DFT results

ZnNiFe4O8 [R3m, no. 160], T = 300 K
functional: r2SCAN+U
a-axis lattice thermal conductivity of a single 100 nm grain: 8.7 W/m-K
phonon thermal conductivity in the b direction inside one 100 nm grain: 8.7 W/m-K
grain-interior phonon thermal conductivity parallel to c at 100 nm grain size: 8.1 W/m-K